DFT results

crystal, space group, case, method, γ_surf [J m-2]
cubic SrPtGe, P2_13, (100) surface, r²SCAN+rVV10, 1.26